First-principles data

SrCaRu2O6 (I-42m) was studied in PBE, where its lattice constant a equals 5.489 angstrom, its lattice parameter c equals 7.995 angstrom, its mass density equals 5.871 g/cc and its average distance from each atom to its closest neighbor equals 2.095 angstrom.